α-cristobalite SiO2(101) with 4.9 single silanols per nm², reaction O-Mo(NMe2)3* + H2O → O-Mo(NMe2)2(OH)* + HNMe2 (co-reactant's ligand exchange; following O-H* + Mo(NMe2)4 → O-Mo(NMe2)3* + HNMe2; the grafted Mo is bonded to one O of the surface), 1.63 nm² cell; transition-state theory on RPBE//r²SCAN+rVV10 (remark: r2SCAN+rVV10 missed its lab check on barriers; a lower path may exist; the products lie above the transition state); log10 of the gas-surface reaction rate in s⁻¹ per free site at a reactant gas pressure of 1 Torr and 100 °C -4.1; log10 of the gas-surface reaction rate in s⁻¹ per free site at a reactant gas pressure of 1 Torr and 200 °C -3.0; log10 of the gas-surface reaction rate in s⁻¹ per free site at a reactant gas pressure of 1 Torr and 300 °C -2.3; log10 of the gas-surface reaction rate in s⁻¹ per free site at a reactant gas pressure of 1 Torr and 400 °C -1.8